{"formula": "2H ε-GaSe", "case": "Pt_Se center (site 2 of 2), site fraction 1/16", "xc": "HSE06", "remark": "doubtful: it includes the strain energy of another functional's geometry", "substitution energy [eV]": 1.76}